- diamond-cubic Ge (Fd-3m), As on Ge's site next to interstitial H, at the measured lattice, charge 0, C3v symmetry, local vibrational mode: the highest of 2, mainly a stretch of Ge-H: r²SCAN (remark: the cell may be too small) anharmonic fundamental wavenumber without mode coupling 1680 cm⁻¹, ν_anh(0→2) 3273 cm⁻¹, anharmonically corrected fundamental band position after H-to-D exchange 1212 cm⁻¹, anharmonicity-corrected H/D isotopic wavenumber ratio 1.386, percentage change in wavenumber from harmonic to anharmonic -5.1 %
- zinc-blende ZnS (F-43m), interstitial H, charge +1, C3v symmetry, local vibrational mode: the highest of 4 found about its light atoms, mainly a stretch of S-H: r²SCAN anharmonic fundamental wavenumber without mode coupling 2529 cm⁻¹, ν_anh(0→2) 4949 cm⁻¹, anharmonically corrected fundamental band position after H-to-D exchange 1837 cm⁻¹, anharmonicity-corrected H/D isotopic wavenumber ratio 1.376, percentage change in wavenumber from harmonic to anharmonic -4.4 %
- InP (indium phosphide), Mg_In-H_i, charge 0, C3v symmetry, local vibrational mode: the highest of 8, mainly a stretch of P-H: r²SCAN (remark: the cell may be too small; the neighbours' giving way would lower it by roughly 2%) anharmonic fundamental wavenumber without mode coupling 2425 cm⁻¹, ν_anh(0→2) 4813 cm⁻¹, anharmonically corrected fundamental band position after H-to-D exchange 1746 cm⁻¹, anharmonicity-corrected H/D isotopic wavenumber ratio 1.389, percentage change in wavenumber from harmonic to anharmonic -1.9 %